Computed values

A Sb-on-Ge substitution in Na₄GeO₄ (sodium orthogermanate) (space group P1̄, triclinic) was studied in r2SCAN with HSE06 band edges, where its (+1/0) thermodynamic transition level above the valence band edge equals 3.18 eV, its (+1/0) thermodynamic transition level below the conduction band edge equals 1.48 eV, its (0/−1) thermodynamic transition level above the valence band edge equals 3.40 eV and its (0/−1) thermodynamic transition level below the conduction band edge equals 1.26 eV.
Cl on O's site in SbO2F (space group Cc) (site 4a at 0.07 0.08 0.75) was studied in HSE06 (remark: further charges may be stable), where its (+1/0) thermodynamic transition level above the valence band edge equals 3.18 eV and its (+1/0) thermodynamic transition level below the conduction band edge equals 0.05 eV.
The H interstitial in InRb₆P₃S₁₄ (space group C2/c, monoclinic) was studied in r2SCAN+rVV10 with HSE06 band edges, where its (+1/0) thermodynamic transition level above the valence band edge equals 1.79 eV, its (+1/0) thermodynamic transition level below the conduction band edge equals 1.27 eV, its (0/−1) thermodynamic transition level above the valence band edge equals 1.87 eV and its (0/−1) thermodynamic transition level below the conduction band edge equals 1.19 eV.
Within r2SCAN+rVV10 with HSE06 band edges, antisite In on the Cu sublattice in In₃CuP₂Te₂ (space group P4̄m2, tetragonal) (remark: further charges may be stable) is found to have a (+2/+1) thermodynamic transition level above the valence band edge of 0.77 eV, a (+2/+1) thermodynamic transition level below the conduction band edge of 0.03 eV, a (+1/0) thermodynamic transition level above the valence band edge of 0.80 eV and a (+1/0) thermodynamic transition level below the conduction band edge of 0.01 eV.
Li on Mg's site in MgAl2O4 (space group Cmcm) was studied in r2SCAN with HSE06 band edges (remark: further charges may be stable), where its (0/−1) thermodynamic transition level above the valence band edge equals 1.62 eV and its (0/−1) thermodynamic transition level below the conduction band edge equals 5.50 eV.
A Mg-on-In substitution in chalcopyrite AlInAs₂ was studied in HSE06, where its (0/−1) thermodynamic transition level above the valence band edge equals 0.04 eV and its (0/−1) thermodynamic transition level below the conduction band edge equals 1.60 eV.
Within r2SCAN, an O monovacancy in cubic scandia (space group Ia3̄, cubic) is found to have a (+2/+1) thermodynamic transition level above the valence band edge of 2.65 eV, a (+1/0) thermodynamic transition level above the valence band edge of 3.48 eV and a (0/−1) thermodynamic transition level above the valence band edge of 4.54 eV.
Within HSE06, a native O interstitial in majindeite (Mo₃Mg₂O₈) (remark: further charges may be stable) is found to have a (0/−1) thermodynamic transition level above the valence band edge of 1.12 eV, a (0/−1) thermodynamic transition level below the conduction band edge of 0.78 eV, a (−1/−2) thermodynamic transition level above the valence band edge of 1.68 eV and a (−1/−2) thermodynamic transition level below the conduction band edge of 0.23 eV.
A native S interstitial in barium terbium sulfide (BaTb₂S₄) (space group Pnma, orthorhombic) was studied in r2SCAN+rVV10 with HSE06 band edges (remark: further charges may be stable; 4f levels left out), where its (+2/0) thermodynamic transition level above the valence band edge equals 0.31 eV, its (+2/0) thermodynamic transition level below the conduction band edge equals 2.27 eV, its (0/−2) thermodynamic transition level above the valence band edge equals 2.09 eV and its (0/−2) thermodynamic transition level below the conduction band edge equals 0.49 eV.
Within HSE06, the H interstitial in CdGeN₂ (cadmium germanium nitride) (space group I4̄2d, tetragonal) is found to have a (+1/0) thermodynamic transition level above the valence band edge of 2.01 eV and a (+1/0) thermodynamic transition level below the conduction band edge of 0.02 eV.
An As-on-Se substitution in potassium gold selenide (KAuSe) (space group Cmcm, orthorhombic) was studied in HSE06, where its (0/−1) thermodynamic transition level above the valence band edge equals 1.45 eV and its (0/−1) thermodynamic transition level below the conduction band edge equals 1.29 eV.
A Zr-on-Cd substitution in cadmoselite (cadmium selenide) was studied in HSE06 (remark: further charges may be stable), where its (+2/+1) thermodynamic transition level above the valence band edge equals 1.47 eV and its (+2/+1) thermodynamic transition level below the conduction band edge equals 0.11 eV.